{"formula": "rhombohedral ordered Sn₀.₈Ge₀.₂Te", "sg": "R3̄m, rhombohedral", "xc": "r2SCAN+rVV10", "first-neighbor distance r(Ge–Te) [angstrom]": 3.02, "first-neighbor distance r(Sn–Te) [angstrom]": 3.15}